Crystal & Symmetry & Theory & Al 3p electron count per atom (filled states) & Cr 3d electron count per atom (filled states) & Barycentre of the filled part of the Cr 3d band referenced to the valence band edge E$_{v}$ [eV] & S 3p electron count per atom (filled states) & Barycentre of the filled part of the S 3p band referenced to the valence band edge E$_{v}$ [eV] \\
\hline
AlCrS$_{3}$ & Cmc2$_{1}$ & r2SCAN+rVV10 & 1.6 & 4.7 & -1.96 & 4.7 & -2.63 \\